Calculated properties

Compound & Symmetry & System & Functional & Remark & Result \\
\hline
Ta2Ti3Ge3 & No. 193 & neutral titanium on the germanium site (TiGe), 32-atom cell, chemical potentials of the pure elements & PET-OMat-S (machine-learned potential) & - & defect formation energy 2.23 eV \\
MgTlO6I & P312 & - & r²SCAN & doubtful & E_form -1.17 eV per atom \\
Zr8N3O2 & No. 12 & hafnium dopant on a zirconium site (HfZr) (next to 2 N and 2 O), 1-in-16 replacement & r²SCAN & - & energy of substitution 0.16 eV \\
HfSeTe & No. 6 & antimony dopant on a selenium site (SbSe) (site 2 of 4), 1-in-8 replacement & HSE12s & - & density of states N(E) averaged over approximately EF ± 0.4 eV 0.158 states/eV per atom \\
FeSrB & No. 129 & - & HSE & doubtful: it includes the strain energy of another functional's geometry & E_form 0.15 eV per atom \\
AuPt2La2 & No. 127 & - & GGA-PBEsol & - & E_form -0.98 eV per atom \\
(101)-oriented ZnAu2At4 surface & No. 121 & slab thickness = 17.1 Å & GGA-PBEsol & - & EA 4.33 eV \\
AlHf4C2Se & No. 187 & neutral selenium vacancy defect (VSe), 32 atoms/cell & GGA-PBEsol & - & density of states N(E) averaged over approximately EF ± 0.4 eV 0.288 states/eV per atom \\
AlPt3 & No. 140 & niobium dopant on an aluminum site (NbAl), 12.5% Nb-doped & r2SCAN+SOC & doubtful & density of states N(E) averaged over approximately EF ± 0.4 eV 0.508 states/eV per atom \\
W4NbTiN6 & No. 25 & neutral tungsten vacancy defect (VW) (site 1 of 2), 48 atoms/cell & GGA-PBEsol & - & density of states N(E) averaged over approximately EF ± 0.4 eV 0.306 states/eV per atom \\
(001)-oriented MnCrV3 surface & No. 63 & slab thickness = 6.1 Å & r²SCAN & - & surface energy σ 3.28 J m-2 \\
CoK2F6 & No. 225 & - & HSE & doubtful: the run may have ended in a false, metastable or unconverged electronic or spin state & net spin moment 0.11 μ_B/atom \\
(10-10)-oriented Fe3Zr2Si surface & No. 194 & slab thickness = 4.3 Å & PBEsol+SOC & - & density of states N(E) averaged over approximately EF ± 0.2 eV 1.281 states/eV per atom; largest atomic spin magnetic moment 2.315 Bohr magnetons; largest orbital moment magnitude on any atom 0.063 Bohr magnetons \\
La4SbP2Se & No. 10 & carbon dopant on a phosphorus site (CP) (site 1 of 2), 1-in-8 replacement & PET-OMat-S (machine-learned potential) & - & energy of substitution 3.88 eV \\
TiSnAg2S4 & No. 31 & - & HSE & - & V/N 24.4 A^3/atom \\
ZnNi8Ir2 & No. 12 & silver dopant on an iridium site (AgIr), 1-in-6 replacement & r²SCAN & - & energy of substitution 0.23 eV \\
Ta4W3 & R-3m & Zr substituting for Ta (next to 4 Ta and 4 W), 1 in 16 & GGA-PBEsol & - & energy of substitution 0.71 eV \\
(11-20)-oriented NiBaF6 surface & No. 166 & slab thickness = 3.7 Å & GGA-PBEsol & - & calculated direct band gap 1.396 eV \\
Ni2Ta2GeSi & No. 26 & - & optPBE-vdW & - & density of states N(E) averaged over approximately EF ± 0.4 eV 0.561 states/eV per atom \\
(11-20)-oriented SnAlBaH surface & No. 156 & slab thickness = 11.4 Å & HSE & - & EA 3.22 eV \\
LuRbO2 & No. 194 & - & r²SCAN & - & E_form -2.96 eV per atom \\
Ti2HfCr3N6 & No. 156 & manganese dopant on a chromium site (MnCr) (site 1 of 3), 1-in-12 replacement & HSE & doubtful: the cell isn't fully relaxed & density of states N(E) averaged over approximately EF ± 0.4 eV 0.174 states/eV per atom; DOS spin polarization near EF -11.51 %; M_tot per cell 33.44 Bohr magnetons; largest atomic spin magnetic moment 4.184 Bohr magnetons \\
CaAg3Ga2 & P6/mmm & - & HSE & - & density of states N(E) averaged over approximately EF ± 0.4 eV 0.326 states/eV per atom \\
γ2-Al8Mn5 & No. 160 & cobalt dopant on a manganese site (CoMn) (next to 6 Al and 6 Mn), 1-in-10 replacement & r²SCAN & - & lattice parameter a 12.73 Å; cell length c 7.849 Å; ⟨dNN⟩ (dopant site, 12-fold coordination) 2.622 Å; volume change per atom -0.854 % \\
GaCuBe2Te4 & No. 121 & palladium dopant on a copper site (PdCu), 1-in-4 replacement & r²SCAN & doubtful & M_tot per cell 0.334 Bohr magnetons; largest atomic spin magnetic moment 0.131 Bohr magnetons \\
HgCN2 & No. 14 & copper dopant on a mercury site (CuHg), 1-in-8 replacement & r2SCAN+rVV10 & - & lattice parameter a 5.448 Å; b 6.931 Å; cell length c 6.674 Å; volume change per atom -3.253 % \\
TaNb4Mn5 & P4/mmm & (101) surface, 11.9 Å film & r²SCAN & - & vacuum work function 3.77 eV \\
InZr2 & No. 194 & neutral zirconium vacancy defect (VZr) (14-fold site), 36 atoms/cell & HSE & - & density of states N(E) averaged over approximately EF ± 0.4 eV 0.733 states/eV per atom \\
epsilon-InSe & No. 187 & rhenium dopant on an indium site (ReIn) (site 1 of 2), 6.25% Re-doped & rVV10 & doubtful: the moment doesn't fit the electron count, so bands are partly filled on this k-mesh & M_tot per cell 1.556 Bohr magnetons; largest atomic spin magnetic moment 0.817 Bohr magnetons \\
ordered W0.5Mo4.5Ge3 & No. 5 & niobium dopant on a molybdenum site (NbMo) (6-fold site), 1-in-18 replacement & MS0 & doubtful: it includes the strain energy of another functional's geometry & energy of substitution -0.43 eV \\
SnGe7 & C2/m & neutral Ge vacancy (site 1 of 5), 32-atom cell & HSE & - & density of states N(E) averaged over approximately EF ± 0.4 eV 0.140 states/eV per atom \\
PtY5Se4 & No. 139 & - & r²SCAN & - & V/N 24.2 A^3/atom \\